crystal & space group & case & method & remark & result \\
\hline
tetragonal Li$_5$PSe & P4/mmm, tetragonal & - & r2SCAN & doubtful & hole mass (harmonic mean over directions) 0.479 m_e \\
MoRu5 & Cmmm & at 1.5 GPa & revTPSS & - & density of states within about 0.2 eV of the Fermi level 1.072 states/eV per atom \\
tetragonal Zr$_2$Ir$_3$CuSi$_4$ & P$\bar{4}$m2, tetragonal & +2% biaxial strain parallel to (001) & HSE06 & - & theoretical band gap 0.00 eV \\
cubic CuNi$_3$S$_4$ & P$\bar{4}$3m, cubic & - & PET-OMat-S (machine-learned potential) & - & shear modulus (Hill average) 19.48 GPa; Young's modulus (Hill average) 50.39 GPa; elastic constant C11 76.99 GPa; elastic constant C12 22.51 GPa; elastic constant C44 15.52 GPa; Poisson's ratio (Hill average) 0.293 \\